c-In<sub>2</sub>O<sub>3</sub>, O<sub>i</sub>-O<sub>i</sub> pair, charge +1, spin 1/2, about C1 symmetry, nucleus: In with 6 O at 2.13 to 2.24 Å, 4.89 Å from the atom with the most spin
functional: hybrid DFT (HSE06)
remark: the isotropic part lacks core polarization
isotropic ¹¹⁵In hyperfine coupling a: -3.85 MHz
axial ¹¹⁵In hyperfine coupling b (A∥ = a + 2b): 0.51 MHz

ZnGaInO<sub>4</sub> [P2/m], N<sub>O</sub>-Sn<sub>Ga</sub> pair, Ga and Zn ordered in rows, charge +1, spin 1/2, on the O site with 2 Ga and 2 Zn at a mean 2.03 Å, about C1 symmetry, nucleus: In with 6 O at 2.13 to 2.25 Å, 3.31 Å from the atom with the most spin
functional: DD-PBE0 on HSE06 geometries
remark: the isotropic part lacks core polarization
isotropic ¹¹⁵In hyperfine coupling a: -19.6 MHz
axial ¹¹⁵In hyperfine coupling b (A∥ = a + 2b): -0.28 MHz